Simulation summary

With r2SCAN ΔSCF, we obtain for P on Te's site next to a vacancy of Te in zinc-blende CdTe (F-43m) (charge +1, atom: P with 4 Cd at 2.46 to 2.54 Å, part of the defect) (remark: such values missed their lab check, which had only other elements) a core-level P 2p binding-energy shift (relative to P on Te's site at charge -1) of 0.59 eV, an initial-state part of the P 2p shift (relative to P on Te's site at charge -1) of 0.58 eV and a final-state (screening) part of the P 2p shift (relative to P on Te's site at charge -1) of 0.01 eV.
With HSE06 ΔSCF on r2SCAN geometries, we obtain for P on C's site next to Ti on Si's site in 4H-SiC (P63mc) (4H polytype, charge +1, on the C site with 4 Si at 1.89 Å and the Si site with 4 C at 1.88 to 1.89 Å, atom: P with 3 Si at 2.16 Å and 1 Ti at 2.39 Å, part of the defect) (remark: such values missed their lab check, which had only other elements) a core-level P 2p binding-energy shift (relative to P on Si's site at charge +1) of -3.49 eV.
Calculations on Ca on Ga's site next to P on N's site in wurtzite GaN (P63mc) (charge +1, atom: P with 1 N at 1.82 Å, 3 Ga at 2.16 to 2.28 Å and 1 Ca at 2.64 Å, part of the defect) with r2SCAN ΔSCF (remark: such values missed their lab check, which had only other elements) yield a core-level P 2p binding-energy shift (relative to P on Ga's site at charge +2) of -4.19 eV, an initial-state part of the P 2p shift (relative to P on Ga's site at charge +2) of -3.66 eV and a final-state (screening) part of the P 2p shift (relative to P on Ga's site at charge +2) of -0.53 eV.
With PBEsol ΔSCF on r2SCAN geometries, we obtain for a defect pair of a Te atom occupying a P lattice site and a P vacancy (Te_{P}–V_{P}) in zinc-blende gallium monophosphide (F-43m) (charge +2, atom: P with 4 Ga at 2.31 to 2.39 Å, 3.8 Å from the defect) (remark: such values missed their lab check, which had only other elements; one k-point can split like atoms by about 0.3 eV) a core-level P 2p binding-energy shift (relative to the perfect crystal) of 0.71 eV.
Calculations on a Se atom occupying a P lattice site (Se_{P}) in zinc-blende indium monophosphide (F-43m) (charge +1, atom: P with 4 In at 2.53 to 2.57 Å, 4.2 Å from the defect) with r2SCAN ΔSCF (remark: such values missed their lab check, which had only other elements; one k-point can split like atoms by about 0.3 eV) yield a core-level P 2p binding-energy shift (relative to the perfect crystal) of 0.28 eV, an initial-state part of the P 2p shift (relative to the perfect crystal) of 0.29 eV and a final-state (screening) part of the P 2p shift (relative to the perfect crystal) of -0.01 eV.
With PBEsol ΔSCF on r2SCAN geometries, we obtain for a defect pair of a P atom occupying a Ge lattice site and a Ge vacancy (P_{Ge}–V_{Ge}) in quartz-type germanium oxide (charge -1, atom: P with 4 O at 1.47 to 1.60 Å, part of the defect) (remark: such values missed their lab check, which had only other elements) a core-level P 2p binding-energy shift (relative to P on Ge's site at charge +1) of -2.76 eV.